First-principles data

Within r²SCAN+rVV10+SOC, the Ba_La defect in hexagonal LaIr₃Pt₂ (space group P6/mmm) (1-in-6 replacement) (remark: doubtful) is found to have a substitution energy of 2.28 eV. Within SevenNet-l3i5+D3(BJ) (machine-learned potential), the Sb_Te defect in orthorhombic Zn₄Se₃Te (space group Pmm2) (1-in-4 replacement) (remark: doubtful: it relaxed to a cell whose proportions differ from the given one's by over 8%) is found to have a substitution energy of 1.02 eV. Within PET-OMat-S (machine-learned potential), the Re_In defect in delafossite AgInO₂ (1-in-7 replacement) is found to have a substitution energy of 1.90 eV. Sr substituting for K in KLaSiS4 (space group P21) (1 in 4) was studied in r²SCAN+rVV10 (remark: doubtful: it includes the strain energy of another functional's geometry), where its substitution energy equals -0.06 eV. Within r²SCAN+rVV10, Sb substituting for Te (site 3 of 4) in NbMo2Se2Te4 (space group P3m1) (1 in 16) is found to have a substitution energy of 1.25 eV. Zn substituting for Mg in Mg3Y3PtPd2 (space group P31m) (1 in 9) was studied in r²SCAN+SOC (remark: doubtful: it includes the strain energy of another functional's geometry), where its substitution energy equals -0.09 eV. Within r2SCAN meta-GGA, the O_N defect in monoclinic Sc₄N₂Se₃ (space group C2/m) (1-in-6 replacement) is found to have a substitution energy of -2.81 eV. Within SG4, the K_Cs defect (10-fold site) in triclinic CsPH (space group P1) (1-in-12 replacement) is found to have a substitution energy of 0.22 eV. Ge substituting for Ga (site 1 of 2) in CaGa4O7 (space group C2/c) (1 in 8) was studied in optB88-vdW (remark: doubtful: it includes the strain energy of another functional's geometry), where its substitution energy equals 2.28 eV. The Na_Ca defect in tetragonal Ca₂PdZn₄Si₃ (space group P4̄m2) (1-in-8 replacement) was studied in optPBE-vdW (remark: doubtful: it includes the strain energy of another functional's geometry), where its substitution energy equals 1.54 eV. Within r²SCAN+rVV10+SOC, the Pb_In defect (11-fold site) in hexagonal Sc₃Ni₂In₄ (space group P6̄) (1-in-12 replacement) (remark: doubtful: it includes the strain energy of another functional's geometry) is found to have a substitution energy of 0.32 eV. The Cl_Se defect (site 1 of 2) in trigonal Cd₂HgSeTe₂ (space group P3m1) (1-in-6 replacement) was studied in r²SCAN+D3(BJ), where its substitution energy equals 0.33 eV. Within r2SCAN meta-GGA, Zr substituting for Hf (12-fold site) in Hf6GeAs2 (space group P31m) (1 in 18) is found to have a substitution energy of -0.10 eV. V substituting for Mn in MnFeCo3Ni3 (space group Pmmm) (1 in 4) was studied in rMS-RPBEl (remark: doubtful: it includes the strain energy of another functional's geometry), where its substitution energy equals -0.38 eV. Within SevenNet-0 (machine-learned potential), the O_S defect in orthorhombic Ag₂CdSnS₂Se₂ (space group Fmm2) (1-in-8 replacement) is found to have a substitution energy of -0.58 eV. Within r2SCAN meta-GGA, Cd substituting for Mg in MgPt2Ga (space group I4/mmm) (1 in 8) is found to have a substitution energy of 1.47 eV.